{"formula": "PbZnSSe", "sg": "#160", "xc": "PET-OMAD-S (machine-learned potential)", "remark": "doubtful: the cell is unstable against strain in DFT", "compression modulus [GPa]": 66}
{"formula": "PtVGeSi", "sg": "#6", "xc": "PET-OMat-S (machine-learned potential)", "compression modulus [GPa]": 146}
{"formula": "Si3C2Ge", "sg": "I-4m2", "xc": "DFT-LDA", "compression modulus [GPa]": 150}
{"formula": "rock-salt HfN", "xc": "PET-OMAD-S (machine-learned potential)", "compression modulus [GPa]": 264, "experimental value": "bulk modulus = 306 GPa (rock salt)"}
{"formula": "CaAl2Si2-type BaMg2As2", "xc": "MACE-MPA-0 (machine-learned potential)", "compression modulus [GPa]": 51}
{"formula": "rock-salt GaAs", "sg": "#225", "xc": "GFN1-xTB (tight binding)", "compression modulus [GPa]": 68, "experimental value": "GaAs (phase not stated): bulk modulus = 75.5 GPa (298 K, cubic, from single-crystal elastic constants)"}
{"formula": "ScGa2AlO6", "sg": "#146", "xc": "MACE-MPA-0+D3(BJ) (machine-learned potential)", "compression modulus [GPa]": 194}
{"formula": "VWN2", "sg": "#164", "xc": "DFT-LDA", "compression modulus [GPa]": 401}
{"formula": "ZnBi2PbO6", "sg": "#146", "xc": "MACE-MPA-0 (machine-learned potential)", "compression modulus [GPa]": 79}
{"formula": "Cu2PtWO6", "sg": "#148", "xc": "PET-OMat-S (machine-learned potential)", "compression modulus [GPa]": 187}
{"formula": "Ta4NbC5", "sg": "#166", "xc": "SevenNet-0 (machine-learned potential)", "compression modulus [GPa]": 309}
{"formula": "L12 Ni3Fe", "sg": "#221", "xc": "optB86b-vdW", "compression modulus [GPa]": 209}